Simulation summary

GGA-PBEsol predicts that LuYOsMg (space group F-43m) has an atomic volume of 20.7 Å³ per atom. PET-MAD-S 1.6 (machine-learned potential) gives InAlSb2 (space group P-4m2) an atomic volume of 32.1 Å³ per atom.